First-principles data

With RPBE + transition-state theory with r2SCAN vibrations, we obtain for Al<sub>8</sub>Mo<sub>3</sub> (#12) (off-stoichiometric, +0.2 at.% Al, cell angle beta = 101 deg) (remark: the same calculation in r2SCAN missed its lab check on diffusion in compounds; a lower path may exist) a diffusion activation energy Q of Mo along [010] for net transport, not tracer diffusion, at 300 °C of 3.72 eV, a lg D of Mo parallel to b at 100 °C, mass-transport diffusivity rather than tracer diffusivity, D in cm² s⁻¹ of -52.5, a lg D of Mo parallel to b at 300 °C, mass-transport diffusivity rather than tracer diffusivity, D in cm² s⁻¹ of -35.0 and a lg D of Mo parallel to b at 400 °C, mass-transport diffusivity rather than tracer diffusivity, D in cm² s⁻¹ of -30.1.

Calculations on atomic H adsorbed on Co/Si-terminated CoSi(100) precovered with 12.8 Si per nm² (1.17 nm² cell) with r2SCAN+rVV10//rev-vdW-DF2 (remark: the same calculation in rev-vdW-DF2 missed its lab check on clean surfaces; the surface itself rearranges; the slab's lower magnetic state isn't used) yield a H<sub>2</sub>(g)-referenced formation energy of -0.21 eV and an adsorption energy relative to that on the clean surface (positive = destabilized) of 0.08 eV.

With DFT-PBEsol, we obtain for orthorhombic DyAlO<sub>3</sub> a static dielectric constant (at 0 K) of 16.7.

Calculations on a substitutional iridium dopant (Ir<sub>Si</sub>) in Si (charge-neutral, 1 unpaired spin) with DFT-PBEsol (remark: rough, as its electronic state depends on the k-points) yield a nearest-neighbor Ir–Si distance of 2.30 Å, a bond-stretching force constant k between Ir and its nearest Si neighbor of 11.6 eV/Å², an interatomic distance r between Ir and its 2nd–4th closest Si atoms of 2.31 Å and an Ir–Si stretching force constant for the 2nd to 4th nearest Si atoms of 10.6 eV/Å².

Calculations on the gas-phase reaction InCl2 → InCl + Cl with PBE0-D3(BJ) (remark: not checked against measurements) yield a DH_298 (bond dissociation enthalpy) of 191.1 kJ/mol and a ΔS of reaction at T = 298 K and p = 1 bar of 102 J/(mol K).

With r2SCAN+rVV10, we obtain for the reaction O-[C3H9Si]* + Hf(NEtMe)4 → O-Hf(NEtMe)3* + [C3H9Si]NEtMe (Hf(NEtMe)4 = tetrakis(ethylmethylamido)hafnium) at a full inhibitor layer of (dimethylamino)trimethylsilane (bound by SiMe3(NMe2) + H* → SiC3H9* + C2H7N; 2.8 per nm²) on amorphous SiO<sub>2</sub> with 4.1 OH per 100 Å² of surface (1.45 nm² supercell) (remark: not checked against measurements; a higher saddle may lie on the way; from a constrained structure, not a true saddle; one patch of a glass that a learned potential made; the slab has a lower form) an E<sub>TS</sub> − E(separated reactants) of 1.86 eV and an activation energy E<sub>a</sub> referenced to the adsorbed state of 2.60 eV.

With PBEsol (partly with r2SCAN force constants) + T-matrix and Boltzmann transport, we obtain for a sodium-on-gallium substitution (Na<sub>Ga</sub>) in β-Ga<sub>2</sub>O<sub>3</sub> (#12) (octahedrally coordinated Ga site, q = -2, defect density 1e20 cm⁻³, without phonon-carrier scattering, orientation-averaged) (remark: the same calculation in r2SCAN missed its lab check on dopants that give free carriers; the defect's scattering is probably a little low; probably a little high, from the phonon mesh) a lattice thermal conductivity suppression (1 − κ<sub>L</sub>/κ<sub>L</sub>,0) at 300 K of 12 % and a 300 K thermal resistivity rise due to defects of 7.9 m K/kW.

With HSE06//r2SCAN+rVV10, we obtain for the reaction O(surface) + Br2(g) → 2 Br(surface) + 1/2 O2(g) on anatase TiO<sub>2</sub>(101) after O-to-Br exchange of 1.7 O atoms/nm² (2 Br per O removed), starting from the clean surface (1.16 nm² surface cell) (remark: not checked against measurements) a coverage-averaged reaction energy, 0 → this coverage of 0.82 eV.